Formula; Symmetry; Case; Functional; Separation of the neighboring molybdenum atoms pulled apart most under tensile loading to 12.5% strain [Å]; Separation of the neighboring molybdenum atoms pulled apart most under tensile loading to 13.4% strain [Å]; Separation of the neighboring molybdenum atoms pulled apart most under tensile loading to 15% strain [Å]; Separation of the neighboring molybdenum atoms pulled apart most under tensile loading to 17.5% strain [Å]
molybdenum; Im-3m; stretched along [210], otherwise unconstrained; DFT (r2SCAN); 3.427; 3.451; 3.502; 3.590